[PET-OMAD-S (machine-learned potential)] SrPbSiGeO6 [Pmmm]: average volume per atom = 11 Å^3/atom
[DFT-r2SCAN] Ba3PbTi2O9 [P4mm], at 15 GPa: hole effective mass (harmonic mean over directions) = 0.511 m₀
[DFT-PBEsol] Cd4Se3Te [R-3m]: crystal density = 7.188 g/cm³, mean distance to the closest neighbouring atom = 2.836 Å, length of lattice vector a = 4.028 Å, cell parameter along the c axis = 40.15 Å, ⟨d⟩ from the Cd site to its 6 NNs = 2.867 Å
[vdW-DF-cx] CdMgSSe [P3m1]: lowest optical phonon frequency at Γ (imaginary shown as negative) = 55.90 cm⁻¹
[DFT-HSE06] InScO3 [P3m1]: theoretical bandgap = 3.6 eV
[DFT-PBEsol] beta-Sn3N4, +2% biaxial strain in the (0001) plane (remark: without LO-TO splitting): highest-frequency Γ mode without LO–TO splitting = 726 cm⁻¹
[GLLB-SC] ordered GeSe0.5Te0.5 [P2_1/m]: theoretical bandgap = 1.0 eV
[DFT (LDA)] ordered W0.75Mo0.25O3 [I4mm], +2% uniaxial strain along [110]: length of lattice vector a = 7.530 Å, cell parameter along the c axis = 7.750 Å, crystal density = 6.347 g/cm³, mean distance to the closest neighbouring atom = 1.829 Å, shortest W–neighbor distance in the first coordination shell = 1.760 Å, first-shell W bond distance (max.) = 2.097 Å
[DFT (LDA)] zinc blende PbS: theoretical bandgap = 0.6 eV; vs experiment: PbS (rock salt): band gap = 0.4 eV (end member of PbS-SrS alloy series)
[DFT-PBE] Mn2CoCuSb2 [R3m]: net magnetization = 1.3 Bohr magnetons per atom
[rigid-ion Morse (force field)] GeSi2O6 [C2], -0.8% biaxial strain in the (001) plane: energy relative to the unstrained structure = 0.422 meV/atom, mean in-plane stress σ_∥ (positive = tensile) = -0.614 GPa
[DFT-r2SCAN] KFeSi2O6 [C2/c]: net magnetization = 0.0 Bohr magnetons per atom